{"formula": "2H-MoSe₂ (P63/mmc) with a substitutional Ta_Mo density of 3.2×10²⁰ cm⁻³ (2% of the Mo sublattice)", "case": "layered bulk, neutral dopants in a periodic supercell, undoped r2SCAN+rVV10 lattice parameters, without SOC", "xc": "LAK on r2SCAN+rVV10 geometries", "remark": "not checked against measurements", "energy of the conduction valley at 0.25 of the way from K to H relative to the band edge (undoped host) [eV]": 0.172, "change on doping in the energy of the conduction valley at 0.25 of the way from K to H relative to the band edge [eV]": 0.004, "depth of the valence valley at K below the valence band edge (undoped host) [eV]": 0.315, "change on doping in the depth of the valence valley at K below the valence band edge [eV]": -0.036}